1. Ga7P2Sb5 in R3m: PET-MAD-S 1.6+D3(BJ) (machine-learned potential) C44 30.84 GPa, Poisson's ratio (Voigt–Reuss–Hill average) 0.254, calculated Vickers hardness (empirical relation) 5.121 GPa, longitudinal wave velocity of the polycrystalline aggregate 4.405 km/s, transverse elastic wave velocity in the polycrystal 2.529 km/s, Debye temperature from elastic constants 282.6 K
2. CuZnIn2 in P63/mmc: PET-OMAD-S (machine-learned potential) C44 1.57 GPa, Poisson's ratio (Voigt–Reuss–Hill average) 0.442
3. Ni4NbV3 in I4/mmm: SevenNet-0 (machine-learned potential) C44 72.93 GPa, Poisson's ratio (Voigt–Reuss–Hill average) 0.396, longitudinal wave velocity of the polycrystalline aggregate 5.649 km/s, transverse elastic wave velocity in the polycrystal 2.340 km/s, Debye temperature from elastic constants 338.4 K
4. PtCu2Al2 in P3m1: PET-MAD-S 1.6 (machine-learned potential) C44 41.88 GPa, Poisson's ratio (Voigt–Reuss–Hill average) 0.321, longitudinal wave velocity of the polycrystalline aggregate 4.824 km/s, transverse elastic wave velocity in the polycrystal 2.478 km/s, Debye temperature from elastic constants 337.4 K
5. ScTiP2 in P4/mmm: SevenNet-0 (machine-learned potential) C44 30.14 GPa, Poisson's ratio (Voigt–Reuss–Hill average) 0.318, longitudinal wave velocity of the polycrystalline aggregate 6.992 km/s, transverse elastic wave velocity in the polycrystal 3.615 km/s, Debye temperature from elastic constants 466.8 K
6. ordered GeS0.25Se0.75 in R-3m: DFT (r2SCAN) C44 66.99 GPa, Poisson's ratio (Voigt–Reuss–Hill average) 0.195, longitudinal wave velocity of the polycrystalline aggregate 4.890 km/s, transverse elastic wave velocity in the polycrystal 3.011 km/s, Debye temperature from elastic constants 355.6 K
7. LaScO3 in P-6m2: PET-OMat-S+D3(BJ) (machine-learned potential) C44 22.32 GPa, Poisson's ratio (Voigt–Reuss–Hill average) 0.355, longitudinal wave velocity of the polycrystalline aggregate 6.175 km/s, transverse elastic wave velocity in the polycrystal 2.927 km/s, Debye temperature from elastic constants 370.3 K
8. CdInAlSe4 in I-4: PET-OMat-S (machine-learned potential) C44 23.77 GPa, Poisson's ratio (Voigt–Reuss–Hill average) 0.265, longitudinal wave velocity of the polycrystalline aggregate 3.249 km/s, transverse elastic wave velocity in the polycrystal 1.839 km/s, Debye temperature from elastic constants 198.2 K
9. SrIr3Ga2 in P6/mmm: DFT (r2SCAN) C44 81.74 GPa, Poisson's ratio (Voigt–Reuss–Hill average) 0.297, longitudinal wave velocity of the polycrystalline aggregate 4.625 km/s, transverse elastic wave velocity in the polycrystal 2.487 km/s, Debye temperature from elastic constants 317.2 K
10. Be5Ti in P6/mmm: PET-OMAD-S (machine-learned potential) C44 143.4 GPa, Poisson's ratio (Voigt–Reuss–Hill average) 0.155, longitudinal wave velocity of the polycrystalline aggregate 9.674 km/s, transverse elastic wave velocity in the polycrystal 6.180 km/s, Debye temperature from elastic constants 960.5 K
11. In2Sc2AlN5 in R3m: PET-OMat-S (machine-learned potential) C44 101.7 GPa, Poisson's ratio (Voigt–Reuss–Hill average) 0.251, longitudinal wave velocity of the polycrystalline aggregate 7.481 km/s, transverse elastic wave velocity in the polycrystal 4.315 km/s, Debye temperature from elastic constants 631.7 K
12. Hg3Be3Se4Te2 in P3m1: DFT (PBEsol) C44 21.79 GPa, Poisson's ratio (Voigt–Reuss–Hill average) 0.327, longitudinal wave velocity of the polycrystalline aggregate 3.474 km/s, transverse elastic wave velocity in the polycrystal 1.760 km/s, Debye temperature from elastic constants 203.0 K
13. Ga5P2As2Sb in R3m: PET-MAD-S 1.6 (machine-learned potential) C44 37.14 GPa, Poisson's ratio (Voigt–Reuss–Hill average) 0.239, calculated Vickers hardness (empirical relation) 6.154 GPa, longitudinal wave velocity of the polycrystalline aggregate 4.902 km/s, transverse elastic wave velocity in the polycrystal 2.869 km/s, Debye temperature from elastic constants 333.6 K
14. Mg2Zn2SeTe3 in P-4m2: MACE-MPA-0 (machine-learned potential) C44 22.00 GPa, Poisson's ratio (Voigt–Reuss–Hill average) 0.326, longitudinal wave velocity of the polycrystalline aggregate 3.841 km/s, transverse elastic wave velocity in the polycrystal 1.954 km/s, Debye temperature from elastic constants 208.7 K
15. TiZrCrMo3 in R3m: HISS C44 65.46 GPa, Poisson's ratio (Voigt–Reuss–Hill average) 0.347, longitudinal wave velocity of the polycrystalline aggregate 6.218 km/s, transverse elastic wave velocity in the polycrystal 3.006 km/s, Debye temperature from elastic constants 395.9 K
16. Ag2CdGeSe4 in I-4: PET-MAD-S 1.6 (machine-learned potential) C44 16.68 GPa, Poisson's ratio (Voigt–Reuss–Hill average) 0.381, longitudinal wave velocity of the polycrystalline aggregate 3.403 km/s, transverse elastic wave velocity in the polycrystal 1.491 km/s, Debye temperature from elastic constants 168.3 K
17. Au3AgCu2 in P4/mmm: EAM (force field) C44 57.05 GPa, Poisson's ratio (Voigt–Reuss–Hill average) 0.373, longitudinal wave velocity of the polycrystalline aggregate 3.460 km/s, transverse elastic wave velocity in the polycrystal 1.556 km/s, Debye temperature from elastic constants 210.8 K
18. Mg4AuCu in I422: PET-MAD-S 1.6 (machine-learned potential) C44 28.05 GPa, Poisson's ratio (Voigt–Reuss–Hill average) 0.335
19. NaSc2BiO6 in R3: SevenNet-0 (machine-learned potential) C44 46.89 GPa, Poisson's ratio (Voigt–Reuss–Hill average) 0.311, longitudinal wave velocity of the polycrystalline aggregate 5.741 km/s, transverse elastic wave velocity in the polycrystal 3.005 km/s, Debye temperature from elastic constants 423.8 K
20. CaPbTe2 in P4/mmm: PET-MAD-S 1.6 (machine-learned potential) C44 14.17 GPa, Poisson's ratio (Voigt–Reuss–Hill average) 0.261, longitudinal wave velocity of the polycrystalline aggregate 3.398 km/s, transverse elastic wave velocity in the polycrystal 1.933 km/s, Debye temperature from elastic constants 197.9 K
21. YRu2Sb2 in I4/mmm: PET-OMat-S (machine-learned potential) C44 20.73 GPa, Poisson's ratio (Voigt–Reuss–Hill average) 0.377, longitudinal wave velocity of the polycrystalline aggregate 4.301 km/s, transverse elastic wave velocity in the polycrystal 1.909 km/s, Debye temperature from elastic constants 231.4 K
22. Cd2CuInS4 in I-42m: PET-MAD-S 1.6 (machine-learned potential) C44 30.24 GPa, Poisson's ratio (Voigt–Reuss–Hill average) 0.361, longitudinal wave velocity of the polycrystalline aggregate 4.365 km/s, transverse elastic wave velocity in the polycrystal 2.033 km/s, Debye temperature from elastic constants 238.9 K
23. Mg2HgZnTe4 in I-42m: MACE-MPA-0 (machine-learned potential) C44 19.79 GPa, maximum zone-centre phonon frequency ω_max of the modelled cell 234.1 cm^-1, Poisson's ratio (Voigt–Reuss–Hill average) 0.327, longitudinal wave velocity of the polycrystalline aggregate 3.342 km/s, transverse elastic wave velocity in the polycrystal 1.695 km/s, Debye temperature from elastic constants 174.5 K
24. LaYAl2 in P4/mmm: PET-OMat-S (machine-learned potential) C44 55.00 GPa, Poisson's ratio (Voigt–Reuss–Hill average) 0.268